Computed values

At the r2SCAN+rVV10 level, AlN (wurtzite), Be content 25% and Hf content 25% of cation sites (0 GPa, Al₂₄Be₁₂Hf₁₂N₄₈ quasirandom supercell, single configuration, one polar domain) (remark: not checked against measurements) shows a piezoelectric constant e33 of 2.83 C/m², a piezoelectric constant e31 of -0.40 C/m², a piezoelectric constant e15 of -0.01 C/m² and a piezoelectric constant e31,f of a clamped film of -1.78 C/m².
According to transition-state theory on optB88-vdW//r2SCAN+rVV10, tetrakis(dimethylamido)hafnium adsorbed on a full inhibitor layer of 1-hexyne (bound by BuCCH → C6H9* + ½ H2; 6.1 per nm²), less one molecule per cell, on clean (111) facet of Cu (1.48 nm² surface unit cell, gas-phase pressure of 10 Pa) (remark: not checked against measurements; the reference layer relaxed to a lower form; with estimated vibrations) has a log10 of the equilibrium fractional coverage by the intact molecule, ignoring reactions (250 °C) of -5.6.